formula  space group  system  method  remark  substitution energy [eV]
GeSiCSn  Cm  substitutional In on the Ge site (site 1 of 3), 1 in every 6 substituted  HSE  -  1.50
NiAs-type CuSn  -  substitutional Ga on the Sn site, 1 in every 16 substituted  AM05  doubtful: it includes the strain energy of another functional's geometry  0.13
GaAgV  P4/nmm  substitutional Cr on the vanadium site, 1 in every 8 substituted  r²SCAN  -  0.52
Al₃FeSi₂  Pbcn  substitutional Zn on the Fe site, 1 in every 4 substituted  PET-OMat-S (machine-learned potential)  -  3.11
SnHfCd₂O₆  R3  substitutional In on the Sn site, 1 in every 4 substituted  LDA  doubtful: it includes the strain energy of another functional's geometry  2.18
Sn₂Ba₃O₇  Cmmm  substitutional S on the O site (site 4 of 4), 1 in every 14 substituted  OFR2  -  1.16
ZnCd₇Se₅Te₃  P3m1  substitutional Br on the Se site (site 3 of 5), 1 in every 15 substituted  PET-OMat-S (machine-learned potential)  -  0.12
zircon (ZrSiO₄)  -  substitutional Sb on the Si site, 1 in every 6 substituted  PET-OMat-S (machine-learned potential)  -  7.20
CaP  P6̄2m  substitutional Pb on the P site (site 1 of 2), 1 in every 18 substituted  HSE  doubtful: it includes the strain energy of another functional's geometry  2.83
NiCo₂HfSi₅  P3m1  substitutional Ga on the Si site (site 5 of 5), 1 in every 20 substituted  SevenNet-0 (machine-learned potential)  -  0.07
Co₇Hf₄Ge₆  Im3̄m  substitutional Ti on the Hf site, 1 in every 8 substituted  HSE  -  0.43
Be2Ge2PAs3  C2  B substituting for Ge, 1 in 8  vdW-DF2  doubtful: it includes the strain energy of another functional's geometry  0.97